Computed values

Task: estimate the DFT (PBE) result for tetragonal PbTiO3 in P4mm (-1.5% uniaxial strain along [110]).
Answer: strain averaged over the two transverse directions 0.766 %